Relaxed structures from a DFT study of CH3OH adsorbed on Ru(0001) precovered with 9.8 CO per nm²

They can include metastable forms and reference structures, such as a clean host or a free molecule. Learned potentials proposed many of the starting structures, and made any amorphous part.

A slab (C11H4O11Ru64), relaxed in rev-vdW-DF2 with the first 32 atoms held:
90
Lattice="10.8425 0 0 -5.4212 9.3898 0 0 0 22.5" pbc="T T F"
Ru 0 1.565 6
Ru 2.711 1.565 6
Ru 5.421 1.565 6
Ru 8.132 1.565 6
Ru -1.355 3.912 6
Ru 1.355 3.912 6
Ru 4.066 3.912 6
Ru 6.777 3.912 6
Ru -2.711 6.26 6
Ru 0 6.26 6
Ru 2.711 6.26 6
Ru 5.421 6.26 6
Ru -4.066 8.607 6
Ru -1.355 8.607 6
Ru 1.355 8.607 6
Ru 4.066 8.607 6
Ru 1.355 0.783 8.138
Ru 4.066 0.783 8.138
Ru 6.777 0.783 8.138
Ru 9.487 0.783 8.138
Ru 0 3.13 8.138
Ru 2.711 3.13 8.138
Ru 5.421 3.13 8.138
Ru 8.132 3.13 8.138
Ru -1.355 5.477 8.138
Ru 1.355 5.477 8.138
Ru 4.066 5.477 8.138
Ru 6.777 5.477 8.138
Ru -2.711 7.825 8.138
Ru 0 7.825 8.138
Ru 2.711 7.825 8.138
Ru 5.421 7.825 8.138
Ru 0.02 1.564 10.234
Ru 2.708 1.569 10.241
Ru 8.121 1.571 10.241
Ru -1.353 3.91 10.242
Ru 4.077 3.906 10.23
Ru 5.417 6.26 10.241
Ru -4.056 8.602 10.249
Ru 1.359 8.606 10.242
Ru 4.076 8.59 10.233
Ru 5.436 1.564 10.253
Ru 1.363 3.912 10.279
Ru 6.784 3.9 10.253
Ru -2.688 6.263 10.253
Ru 0.011 6.253 10.289
Ru 2.714 6.253 10.28
Ru -1.347 8.586 10.253
Ru 9.49 0.78 12.332
Ru 1.366 0.793 12.404
Ru 4.066 0.75 12.365
Ru 6.788 0.805 12.404
Ru 0.021 3.108 12.426
Ru 2.695 3.1 12.39
Ru 5.443 3.117 12.445
Ru 8.118 3.109 12.404
Ru -1.348 5.514 12.362
Ru 1.341 5.485 12.383
Ru 4.084 5.507 12.391
Ru 6.805 5.493 12.365
Ru -2.679 7.806 12.36
Ru -0.028 7.8 12.363
Ru 2.741 7.817 12.425
Ru 5.418 7.811 12.402
C -1.307 3.834 13.829
C 4.083 3.905 13.826
C -4.129 8.644 13.836
C 1.446 8.604 13.829
C 1.293 2.466 13.939
C 3.934 7.027 13.939
C 6.645 2.422 13.964
C 4.045 0.715 14.28
C 9.469 0.79 14.256
C 6.826 5.527 14.28
O 1.488 5.402 14.598
H 2.29 4.934 14.921
O -1.405 3.984 15.003
O 3.949 3.978 15.017
O -3.993 8.564 15.011
O 1.268 8.613 15.003
O 1.346 2.409 15.117
O 6.741 2.366 15.136
O 4.008 7.017 15.117
O 4.032 0.712 15.429
O 9.46 0.794 15.403
O 6.821 5.537 15.429
H -0.167 6.356 15.39
C 0.726 5.839 15.756
H 0.433 4.96 16.342
H 1.341 6.531 16.345

A slab (C11H4O11Ru64), relaxed in rev-vdW-DF2 with the first 32 atoms held:
90
Lattice="10.8425 0 0 -5.4212 9.3898 0 0 0 22.5" pbc="T T F"
Ru 0 1.565 6
Ru 2.711 1.565 6
Ru 5.421 1.565 6
Ru 8.132 1.565 6
Ru -1.355 3.912 6
Ru 1.355 3.912 6
Ru 4.066 3.912 6
Ru 6.777 3.912 6
Ru -2.711 6.26 6
Ru 0 6.26 6
Ru 2.711 6.26 6
Ru 5.421 6.26 6
Ru -4.066 8.607 6
Ru -1.355 8.607 6
Ru 1.355 8.607 6
Ru 4.066 8.607 6
Ru 1.355 0.783 8.138
Ru 4.066 0.783 8.138
Ru 6.777 0.783 8.138
Ru 9.487 0.783 8.138
Ru 0 3.13 8.138
Ru 2.711 3.13 8.138
Ru 5.421 3.13 8.138
Ru 8.132 3.13 8.138
Ru -1.355 5.477 8.138
Ru 1.355 5.477 8.138
Ru 4.066 5.477 8.138
Ru 6.777 5.477 8.138
Ru -2.711 7.825 8.138
Ru 0 7.825 8.138
Ru 2.711 7.825 8.138
Ru 5.421 7.825 8.138
Ru 2.706 1.556 10.244
Ru 8.137 1.562 10.24
Ru -1.35 3.914 10.242
Ru 4.086 3.901 10.223
Ru -2.678 6.252 10.243
Ru 5.427 6.268 10.244
Ru -4.065 8.607 10.239
Ru -1.332 8.583 10.243
Ru 1.356 8.601 10.243
Ru 0.032 1.563 10.251
Ru 5.434 1.563 10.255
Ru 1.367 3.915 10.283
Ru 6.785 3.903 10.255
Ru 2.714 6.248 10.283
Ru 0.01 6.254 10.29
Ru 4.084 8.581 10.25
Ru 1.372 0.773 12.341
Ru 5.438 7.815 12.341
Ru 4.071 0.76 12.369
Ru 6.798 0.8 12.4
Ru 9.53 0.757 12.363
Ru 0.026 3.107 12.425
Ru 2.702 3.094 12.391
Ru 5.448 3.114 12.441
Ru 8.126 3.102 12.402
Ru -1.338 5.488 12.363
Ru 1.34 5.486 12.39
Ru 4.093 5.503 12.391
Ru 6.798 5.485 12.369
Ru -2.689 7.812 12.417
Ru -0.001 7.804 12.363
Ru 2.743 7.813 12.425
C -1.325 3.821 13.833
C 4.062 3.915 13.824
C 1.448 8.622 13.832
C 6.751 2.372 13.945
C 1.323 2.525 13.916
C 3.894 6.981 13.917
C 9.59 0.722 14.278
C 4.109 0.911 14.277
C 6.687 5.381 14.277
C -2.61 7.769 14.309
O 1.494 5.396 14.61
H 2.301 4.93 14.927
O -1.404 3.987 15.007
O 3.933 3.989 15.016
O 1.267 8.614 15.007
O 1.367 2.335 15.082
O 6.813 2.33 15.122
O 4.081 7.038 15.082
O 9.609 0.711 15.427
O 4.137 1.012 15.421
O 6.613 5.308 15.421
H -0.154 6.349 15.416
O -2.55 7.735 15.462
C 0.741 5.832 15.774
H 0.452 4.953 16.362
H 1.359 6.524 16.36

A slab (C11H4O11Ru64), relaxed in rev-vdW-DF2 with the first 32 atoms held:
90
Lattice="10.8425 0 0 -5.4212 9.3898 0 0 0 22.5" pbc="T T F"
Ru 0 1.565 6
Ru 2.711 1.565 6
Ru 5.421 1.565 6
Ru 8.132 1.565 6
Ru -1.355 3.912 6
Ru 1.355 3.912 6
Ru 4.066 3.912 6
Ru 6.777 3.912 6
Ru -2.711 6.26 6
Ru 0 6.26 6
Ru 2.711 6.26 6
Ru 5.421 6.26 6
Ru -4.066 8.607 6
Ru -1.355 8.607 6
Ru 1.355 8.607 6
Ru 4.066 8.607 6
Ru 1.355 0.783 8.138
Ru 4.066 0.783 8.138
Ru 6.777 0.783 8.138
Ru 9.487 0.783 8.138
Ru 0 3.13 8.138
Ru 2.711 3.13 8.138
Ru 5.421 3.13 8.138
Ru 8.132 3.13 8.138
Ru -1.355 5.477 8.138
Ru 1.355 5.477 8.138
Ru 4.066 5.477 8.138
Ru 6.777 5.477 8.138
Ru -2.711 7.825 8.138
Ru 0 7.825 8.138
Ru 2.711 7.825 8.138
Ru 5.421 7.825 8.138
Ru 0.019 1.563 10.248
Ru 2.699 1.564 10.245
Ru -1.36 3.901 10.234
Ru 4.076 3.903 10.235
Ru -2.697 6.265 10.248
Ru 5.418 6.264 10.239
Ru -4.054 8.607 10.243
Ru -1.355 8.592 10.244
Ru 1.361 8.614 10.238
Ru 4.073 8.598 10.24
Ru 5.437 1.565 10.258
Ru 8.123 1.566 10.261
Ru 1.359 3.912 10.277
Ru 6.782 3.893 10.257
Ru 0.003 6.254 10.28
Ru 2.716 6.255 10.265
Ru 1.356 0.791 12.387
Ru 4.077 0.787 12.365
Ru 6.774 0.812 12.356
Ru 9.471 0.792 12.366
Ru 0.02 3.108 12.429
Ru 2.689 3.106 12.425
Ru 5.442 3.111 12.354
Ru 8.087 3.1 12.35
Ru 6.777 5.447 12.36
Ru -1.36 5.502 12.43
Ru 1.358 5.48 12.367
Ru 4.072 5.489 12.395
Ru -2.697 7.816 12.396
Ru -0.03 7.811 12.421
Ru 2.727 7.816 12.396
Ru 5.392 7.807 12.426
C -1.29 3.937 13.814
C 3.958 3.963 13.839
C 1.362 8.466 13.838
C -1.261 6.965 13.946
C 4.135 7.087 13.904
C -4.098 8.545 13.856
C 1.345 2.544 13.955
C 4.109 0.81 14.28
C 9.44 0.811 14.283
C 6.773 5.405 14.277
O 1.588 5.6 14.646
H 2.433 6.061 14.823
O -1.587 3.775 14.957
O 4.144 3.882 15.009
O -4.047 8.624 15.036
O 1.367 8.683 15.005
O 1.354 2.422 15.128
O -1.332 7.022 15.122
O 4.032 7.017 15.092
O 4.117 0.817 15.429
O 9.439 0.806 15.431
O 6.767 5.406 15.425
H 0.086 4.814 15.859
C 1.034 5.336 15.97
H 1.745 4.705 16.521
H 0.876 6.295 16.482

A slab (C11H4O11Ru64), relaxed in rev-vdW-DF2 with the first 32 atoms held:
90
Lattice="10.8425 0 0 -5.4212 9.3898 0 0 0 22.5" pbc="T T F"
Ru 0 1.565 6
Ru 2.711 1.565 6
Ru 5.421 1.565 6
Ru 8.132 1.565 6
Ru -1.355 3.912 6
Ru 1.355 3.912 6
Ru 4.066 3.912 6
Ru 6.777 3.912 6
Ru -2.711 6.26 6
Ru 0 6.26 6
Ru 2.711 6.26 6
Ru 5.421 6.26 6
Ru -4.066 8.607 6
Ru -1.355 8.607 6
Ru 1.355 8.607 6
Ru 4.066 8.607 6
Ru 1.355 0.783 8.138
Ru 4.066 0.783 8.138
Ru 6.777 0.783 8.138
Ru 9.487 0.783 8.138
Ru 0 3.13 8.138
Ru 2.711 3.13 8.138
Ru 5.421 3.13 8.138
Ru 8.132 3.13 8.138
Ru -1.355 5.477 8.138
Ru 1.355 5.477 8.138
Ru 4.066 5.477 8.138
Ru 6.777 5.477 8.138
Ru -2.711 7.825 8.138
Ru 0 7.825 8.138
Ru 2.711 7.825 8.138
Ru 5.421 7.825 8.138
Ru 2.729 1.562 10.245
Ru 1.355 3.915 10.218
Ru 6.785 3.907 10.246
Ru 0.01 6.259 10.238
Ru -4.055 8.592 10.243
Ru -1.343 8.6 10.222
Ru 1.361 8.598 10.238
Ru 4.063 8.604 10.219
Ru -0.004 1.567 10.255
Ru 5.411 1.57 10.254
Ru 8.154 1.57 10.255
Ru -1.348 3.889 10.256
Ru 4.075 3.905 10.288
Ru -2.72 6.265 10.252
Ru 2.722 6.253 10.268
Ru 5.433 6.256 10.287
Ru 1.367 0.775 12.351
Ru 4.074 0.797 12.395
Ru 6.781 0.809 12.371
Ru 9.489 0.802 12.415
Ru -0.017 3.116 12.413
Ru 2.728 3.11 12.414
Ru 5.431 3.13 12.359
Ru 8.129 3.13 12.351
Ru -1.378 5.456 12.37
Ru 1.351 5.494 12.391
Ru 4.101 5.458 12.386
Ru 6.779 5.468 12.358
Ru -2.719 7.811 12.399
Ru 0.03 7.807 12.428
Ru 2.694 7.819 12.389
Ru 5.447 7.818 12.413
C -1.251 2.276 13.913
C 3.933 2.361 13.899
C 1.432 3.95 13.866
C 1.33 7.038 13.902
C 6.708 7.149 13.899
C -1.271 8.536 13.876
C 4.076 8.531 13.864
C 1.363 0.777 14.274
C 6.784 0.871 14.283
C -1.435 5.412 14.282
O 3.948 5.543 14.601
H 3.147 6.01 14.921
O 4.047 8.552 15.05
O 4.092 2.33 15.068
O 9.445 2.367 15.08
O 1.391 3.951 15.051
O -4.038 7.023 15.069
O 1.441 6.986 15.088
O -1.342 8.595 15.055
O 1.358 0.778 15.422
O 6.783 0.891 15.432
H 5.598 4.59 15.402
O -1.457 5.399 15.431
C 4.704 5.107 15.764
H 4.085 4.417 16.352
H 4.993 5.987 16.351
